DFT results

According to HSE06, an N dangling bond (backed by two Si and one Ga) with added H near the interface of Si3N4 on the polar faces of Al0.25Ga0.75N (1.4 Å into the amorphous Si3N4 from interface 1, the metal face, (0001), of Al0.25Ga0.75N against Si3N4) (remark: one site in one model; a lower structure may be missing; not checked against measurements) has a passivation reaction energy (negative if exothermic) exchanging atoms with H2 molecules (Fermi level at mid-gap of Al0.25Ga0.75N) of -1.47 eV.

According to HSE06, N on Si's site with added H near the interface of SiO2 on Si0.75Ge0.25(001) strained to Si (3.8 Å into the Si0.75Ge0.25 from interface 1) (remark: one site in one model; the passivant doesn't stay bonded at the defect; not checked against measurements) has a passivation reaction energy (negative if exothermic) exchanging atoms with H2 molecules (Fermi level at mid-gap of Si0.75Ge0.25) of -0.70 eV.

At the r2SCAN level, B on Si's site with added H near the interface of SiO2 on Si(001) (model 3) (3.5 Å into the Si from interface 1) (remark: one site in one model; not checked against measurements) shows a passivation reaction energy (negative if exothermic) exchanging atoms with H2 molecules (Fermi level at mid-gap of Si) of 0.05 eV.

At the HSE06 level, a near-interface Ga dangling bond (three N neighbours) with an extra H, SiO2 on GaN(1-100) (0.7 Å into the GaN from interface 2) (remark: one site in one model; a lower structure may be missing; not checked against measurements) shows a passivation reaction energy (negative if exothermic) exchanging atoms with H2 molecules (Fermi level at mid-gap of GaN) of 0.29 eV.

According to HISS, O on N's site with added H near the interface of Si3N4 on the polar faces of GaN (3.9 Å into the GaN from interface 1, the Ga face, (0001), of GaN against Si3N4) (remark: one site in one model; not checked against measurements) has a passivation reaction energy (negative if exothermic) exchanging atoms with H2 molecules (Fermi level at mid-gap of GaN) of 1.03 eV.

According to HSE06, C-site O complexed with H in the vicinity of the interface between SiO2 and basal-plane 4H-SiC (4.2 Å into the 4H-SiC from interface 1, the Si face, (0001), of 4H-SiC against SiO2) (remark: one site in one model; not checked against measurements) has a passivation reaction energy (negative if exothermic) exchanging atoms with H2 molecules (Fermi level at mid-gap of 4H-SiC) of 0.10 eV.